Computed values

When O_i in a-In-Ga-Zn-O (In:Ga:Zn = 1:1:4) (at a site where it rests at charge 0 as a peroxide ion, with O bonded to Zn at 2.00 Å, In at 2.20 Å, and O bonded to Zn at 1.97 Å, Zn at 1.99 Å, Fermi level at the conduction band minimum, against ½O2) is calculated with HSE (remark: a learned potential made the glass; not checked against measurements, and a related check on crystals missed; one site in one model), the formation energy (charge 0) is 0.66 eV.

We ran HISS on Ni on Zr's site in monoclinic ZrO2 (P21/c) (net spin 1 μB at charge -1 and 2 μB at charge -2) (remark: such values missed their lab check) and found that its emission width at 0 K (electron capture at charge -1) is 0.67 eV.